DFT results

r2SCAN run on L10 FePd finished: root-mean-square displacement of Fe along one axis at 0 K = 0.044 Å, root-mean-square displacement of Pd along one axis at 0 K = 0.035 Å
r²SCAN+rVV10 run on InGa3As4 (P-43m) finished: root-mean-square displacement of In along one axis at 0 K = 0.040 Å, root-mean-square displacement of Ga along one axis at 0 K = 0.044 Å, root-mean-square displacement of As along one axis at 0 K = 0.041 Å
r²SCAN+rVV10 run on InGaAlSb3 (Imm2) finished: root-mean-square displacement of In along one axis at 0 K = 0.043 Å, root-mean-square displacement of Ga along one axis at 0 K = 0.046 Å, root-mean-square displacement of Al along one axis at 0 K = 0.055 Å, root-mean-square displacement of Sb along one axis at 0 K = 0.040 Å
r²SCAN+U run on SrVO3 (P21/m) finished: root-mean-square displacement of Sr along one axis at 0 K = 0.041 Å, root-mean-square displacement of V along one axis at 0 K = 0.039 Å, root-mean-square displacement of O along one axis at 0 K = 0.060 Å
r2SCAN run on Sr2WN3 (P-1) finished: root-mean-square displacement of Sr along one axis at 0 K = 0.041 Å, root-mean-square displacement of W along one axis at 0 K = 0.028 Å, root-mean-square displacement of N along one axis at 0 K = 0.062 Å
r2SCAN run on SmAlO3 perovskite finished: root-mean-square displacement of Sm along one axis at 0 K = 0.031 Å, root-mean-square displacement of Al along one axis at 0 K = 0.041 Å, root-mean-square displacement of O along one axis at 0 K = 0.052 Å
r²SCAN+rVV10 run on rock-salt LaSb finished: root-mean-square displacement of La along one axis at 0 K = 0.036 Å, root-mean-square displacement of Sb along one axis at 0 K = 0.038 Å
r2SCAN run on TbNbO4 (C2/c) finished: root-mean-square displacement of Tb along one axis at 0 K = 0.030 Å, root-mean-square displacement of Nb along one axis at 0 K = 0.032 Å, root-mean-square displacement of O along one axis at 0 K = 0.056 Å
r2SCAN run on TlEuMo2O8 (P4/nnc) finished: root-mean-square displacement of Tl along one axis at 0 K = 0.049 Å, root-mean-square displacement of Eu along one axis at 0 K = 0.033 Å, root-mean-square displacement of Mo along one axis at 0 K = 0.036 Å, root-mean-square displacement of O along one axis at 0 K = 0.064 Å
r2SCAN run on CdAu2F8 (P4/mcc) finished: root-mean-square displacement of Cd along one axis at 0 K = 0.039 Å, root-mean-square displacement of Au along one axis at 0 K = 0.034 Å, root-mean-square displacement of F along one axis at 0 K = 0.067 Å
r2SCAN run on Ti6Si2B (P-62m) finished: root-mean-square displacement of Ti along one axis at 0 K = 0.040 Å, root-mean-square displacement of Si along one axis at 0 K = 0.046 Å, root-mean-square displacement of B along one axis at 0 K = 0.060 Å
r2SCAN run on YCu3S3 (P-31m) finished: root-mean-square displacement of Y along one axis at 0 K = 0.039 Å, root-mean-square displacement of Cu along one axis at 0 K = 0.054 Å, root-mean-square displacement of S along one axis at 0 K = 0.049 Å